Computed values

compound  symmetry  system  method  remark  result
α-quartz silica  #154  point defect C(O), charge +1, spin 1/2, about C1 symmetry, nucleus: O with 2 Si at 1.60 to 1.61 Å, 2.63 Å from the atom with the most spin  PBEsol on HSE06 geometries  this charge is never the stable one  isotropic part of the ¹⁷O hyperfine tensor -26.1 MHz; uniaxial hyperfine constant b of the oxygen-17 nucleus (A∥ = a + 2b) -2.96 MHz; oxygen-17 quadrupole coupling constant (QCC) -4.11 MHz; ∫(ρ↑ − ρ↓) dV over the atom's Voronoi cell 0.023 electrons
single Cu adatom on a 1-ML pseudomorphic Mo overlayer on W(110)  -  -  RPBE  the same calculation in r2SCAN+rVV10 missed its lab check on metal adatoms; the added element's arrangement is assumed  Ead, free-atom reference (negative for exothermic adsorption) -2.902 eV
Si–H bond-breaking reaction of Si(OSiH3)2(SiH3)–H, a cluster model for native SiO_x on Si, with HF2⁻(aq)  -  3 further explicit waters, etchant at 1 mol/L, associative path  PBE0-D3(BJ)/SMD//B3LYP-D4  this method missed its lab check  ΔG of the product complex vs. separated reactants (25 °C) -71.7 kJ/mol
Al(CH3)2F* → Al(CH3)F* + CH3* on Mo(321)  -  -  rev-vdW-DF2  this method puts whole depositions too far uphill  surface reaction energy ΔE, each adsorbate in its own cell -0.64 eV
orthorhombic Pbca (antipolar) Hf0.5Zr0.5O2 doped with Y at a 6.25% cation-site fraction and O-deficient through 1.56% compensating and 3.12% uncompensated O-site vacancies  -  stress-free, one quasi-random Hf15Zr15Y2O61 cell  r2SCAN+rVV10  -  CN_eff(Y) 5.9; mean bond length of yttrium atoms 2.250 Å; CN_eff(Hf) 6.6; mean bond length of hafnium atoms 2.130 Å; CN_eff(Zr) 6.4; mean bond length of zirconium atoms 2.141 Å
fluorine atom replacing oxygen in a free-standing SnO monolayer  -  -  HSE06  a lower bound, as the guest's own compounds aren't counted; not checked against measurements  defect formation energy in the neutral charge state, Sn-rich limit, F2 gas as the F reservoir -2.07 eV; defect formation energy in the neutral charge state, O-rich limit, F2 gas as the F reservoir 0.29 eV
wurtzite GaN  P63mc  B on Ga's site next to interstitial F, in its lowest form at each charge  DD-r2SCAN  not checked against measurements  trap level Et − Ev (0/−) 2.30 eV; pressure coefficient of the (0/-1) transition level relative to the valence band maximum 10 meV/GPa; pressure coefficient of EC − ε(0/-1) 28 meV/GPa
NiAl  Pm-3m  under a constant hydrostatic pressure of 8 GPa, in shear on (110) along [001], other stresses relaxed, stress and strain counted from the hydrostatic state  r2SCAN  past the first instability in r2SCAN  stiffness of the softest long-wavelength acoustic mode at a shear strain of 21% -6.9 GPa
Ge4Se3S  #2  point defect As(i), an ordered alloy, with the pure elements as reservoirs  rev-vdW-DF2 with HSE06 band edges  a lower state may be missing; not checked against measurements  midgap formation energy 1.24 eV; most stable charge state with the Fermi level at midgap -1 e
interstitial Zn in amorphous Al3O3N  -  mean over cells' lowest sites  DD-PBE0 on r2SCAN geometries  not checked against measurements; a learned potential made the glass  trap level Et − Ev (2+/0) 3.84 eV
gas-phase reaction Al(CH3CH(CH3)O)(CH3)2 + HOSiH2OSiH2OH → Al(OSiH2OSiH2OH)(CH3CH(CH3)O)(CH3) + CH4  -  path: direct proton transfer from the second OH; second reactant: a molecular model of a pair of neighbouring silanols; surface modeled: silica  transition-state theory with Eckart tunneling on r2SCAN-D4//ωB97X-D3(BJ)  not checked against measurements; overstated, as the saddle lies below the reactants  log10 of the high-pressure-limit rate constant (cm³ molecule⁻¹ s⁻¹) at 100 °C -9.6; log10 of the high-pressure-limit rate constant (cm³ molecule⁻¹ s⁻¹) at 200 °C -10.8; log10 of the high-pressure-limit rate constant (cm³ molecule⁻¹ s⁻¹) at 300 °C -11.9; log10 of the high-pressure-limit rate constant (cm³ molecule⁻¹ s⁻¹) at 400 °C -12.7
monoclinic zirconia  #14  C(O)–C(O) center, in its lowest form at each charge  DD-r2SCAN  the supercell may bias an open shell's anisotropy; not checked against measurements  lowest principal value of the elastic dipole tensor for q = +1, EF = E_VBM (positive = expansive) -1.3 eV; intermediate principal component of the defect elastic dipole in charge state +1, Fermi energy at the valence-band maximum, positive for a defect that expands the host 1.4 eV; largest principal value of the elastic dipole tensor in charge state +1 with the Fermi level at the VBM (positive for lattice expansion) 8.0 eV
dissociative ionization of gaseous Sc(SH) to Sc + SH⁺ + 2 e⁻ by electron impact  -  -  CCSD(T)//ωB97X-D3(BJ)  not checked against measurements; a ground state's spin is unsure  0 K thermochemical limit for the reaction 13.53 eV
gas-phase dissociative electron attachment e⁻ + Si(NH2)(NMe2)3 → Si(NH2)(NMe2)2 + NMe2⁻  -  -  r2SCAN-D4//ωB97X-D3(BJ)  not checked against measurements  0 K thermochemical limit for the reaction 3.43 eV
gas-phase dissociative electron attachment e⁻ + 4-FC6H4NH2 → C6H5FN (SMILES [NH]c1ccc(F)cc1) + H⁻  -  parent molecule: 4-fluoroaniline  ωB97M-V//ωB97X-D3(BJ)  not checked against measurements  0 K thermochemical limit for the reaction 3.07 eV
the gas-phase dissociative electron attachment e⁻ + MeCN → CH2CN + H⁻  -  parent molecule: acetonitrile  PBE0-D3(BJ)//ωB97X-D3(BJ)  not checked against measurements  0 K thermochemical limit for the reaction 3.32 eV
the Σ19 (331)[1-10] symmetric tilt grain boundary in rock-salt TiN  -  -  r2SCAN  not checked against measurements  separation energy 2.83 J m⁻²
amorphous InGaZnO4 with a low mass density of 4.75 g cm⁻³  -  O atom (neighbours In at 2.12 Å (which has 5 O), In at 2.19 Å (5 O), In at 2.38 Å (5 O)), defect-free, quenched sample 3, 1 eV broadening, energy scale calibrated to ZnO's measured peak  r2SCAN with half a core hole  not checked against measurements; a learned potential made the glass  cross section at the 1st of 2 maxima in the O K-edge NEXAFS spectrum 1.23 Mb; O K-edge XANES peak height (absolute cross section, 2nd of 2 peaks) 0.79 Mb
aqueous-phase reaction of OH⁻ with the hydrogen-terminated Si10 cage that cleaves the Si(OH)-Si bond at a corner representing the (111) surface  -  3 further explicit waters, etchant at 1 mol/L, direct path with no adduct  ωB97M-V/C-PCM//B3LYP-D4  this method missed its lab check; the change with temperature is unreliable; a lower path may exist  base-10 logarithm of the per-bond Eyring rate in s⁻¹ at 80 °C and an etchant concentration of 1 mol L⁻¹ 0.3
bare ruthenium (0001) facet  -  etch step SF6(g) → 3 F (each on 1 Ru) + SF3 (near the surface, with no covalent bond to it), where the SF3 is held as a cation (SF6 breaking its S-F bond), 1.01 nm² cell  RPBE//r2SCAN+rVV10  not checked against measurements  adsorption energy E_ads prior to reaction, with negative values for exothermic adsorption 0.22 eV; reaction energy relative to the separated reactants -1.92 eV
gas-phase reaction SiFCl3 → SiCl3 + F  -  -  a collision-limit estimate on ωB97M(2)//PBE0-D3(BJ)  not checked against measurements  upper-limit estimate of log10(k∞ / s⁻¹) at T = 200 °C -53.2; upper-limit estimate of log10(k∞ / s⁻¹) at T = 300 °C -40.8; upper-limit estimate of log10(k∞ / s⁻¹) at T = 400 °C -32.2
Ir(PF3)4 adsorbate on IrSi(011) with Si termination, indexed with axes b < a < c  -  -  rev-vdW-DF2  some starts fell apart, so it may be short-lived  shortest Ir–Si bond length between adsorbate and surface 2.54 Å; minimum Ir-Ir bond length between adsorbate and surface 3.03 Å; shortest P–Ir bond length between adsorbate and surface 2.34 Å; maximum Ir–P bond distance in the adsorbate 2.49 Å; maximum F–P bond distance in the adsorbate 1.76 Å
amorphous Al2O3 surface with OH at an areal density of 7.2 nm⁻²  -  C atom (bonded to H and 2 C; one of 3 alike) of intact adsorbed pyridine, coverage 0.90 per nm²  r2SCAN+rVV10  one small patch, and a learned potential made the glass; the surface is metastable, as it has a lower form  interatomic distance between bonded C and H atoms 1.08 Å; smallest bond length d(C–C) 1.38 Å; length of the longest carbon–carbon bond 1.39 Å; z − z(top heavy atom of the adsorbate-free surface) 1.8 Å
gas-phase dissociation GaMe2(OMe) → GaMe2 + OCH3  -  -  ωB97M-V//ωB97X-D3(BJ)  not checked against measurements  bond dissociation energy at 0 K 4.02 eV